Simulation summary

formula & symmetry & case & theory & remark & result \\
\hline
double perovskite strontium aluminum niobate & - & Na-on-Sr substitution (NaSr), dopant: Na, 7.14% & HSE06 & - & calculated gap between the highest occupied and lowest unoccupied levels 0.000 eV \\
Ir3Co4 & I4/mmm & (001) surface, 12.2 Å film & r²SCAN & - & surface energy γ 2.91 J/m2 \\
BaCu4P2 & P2/m, monoclinic & - & r²SCAN & - & lattice parameter along the a axis 3.961 Å; unit-cell parameter b 4.034 Å; unit-cell parameter c 7.834 Å; mass density 6.215 g/cm3; mean nearest-neighbour distance 2.437 Å; average nearest-neighbor distance around Ba (CN = 20) 3.596 Å \\
V2TiMoO8(010) surface & Cmm2, orthorhombic & slab thickness = 9.9 Å & HSE06 & doubtful: it includes the strain energy of another functional's geometry & surface energy γ 0.38 J/m2 \\
ordered SrNi2Mg2.5Zn0.5 & Cmmm, orthorhombic & - & BLYP & - & E_f -0.23 eV/atom \\
Fe2Pd3Pt3 & Fmmm, orthorhombic & - & r²SCAN & not the ground state & magnetization M 1.16 μB/atom \\
TiTaCo2 & P4/mmm, tetragonal & - & MGGAC & - & average DOS within approximately ±0.4 eV of the Fermi level 0.696 states/eV per atom \\
ZrTa2 & P63/mmc & Hf substituting for Ta (6-fold site), 1 in 24 & r²SCAN & - & lattice parameter along the a axis 5.570 Å; unit-cell parameter c 8.994 Å; average of the 6 shortest interatomic distances from the doping site 2.824 Å; change in cell volume per atom 0.421 % \\
NiAu3(110) surface & P4/mmm, tetragonal & slab thickness = 10.2 Å & EAM (force field) & - & surface energy γ 1.15 J/m2 \\
In6GaSn2(100) surface & C2/m, monoclinic & slab thickness = 12.4 Å & LDA & - & vacuum work function 4.31 eV \\
ordered Ga0.5Al0.5P0.5As0.5(11-20) surface & P3m1, trigonal & slab thickness = 3.9 Å & PET-OMat-S (machine-learned potential) & - & surface energy γ 0.54 J/m2 \\
Ni4Ga3Ge & R3, rhombohedral & neutral interstitial N atom (N_i), 32 atoms per supercell, pure elements as reference & LDA & doubtful: it includes the strain energy of another functional's geometry & defect formation energy 1.97 eV \\